Computed values

## Ta3Mn5Co3Zn [P3m1]
SevenNet-l3i5 (machine-learned potential) results
bulk modulus: 227 GPa

## TiWMn4 [P-3m1, #164]
r2SCAN results
bulk modulus: 278 GPa

## PbGeSi4N8 [I-4]
BEEF-vdW results
bulk modulus: 199 GPa

## Sc3Ir2Ag3 [P-62m, #189]
HSE06 results
bulk modulus: 109 GPa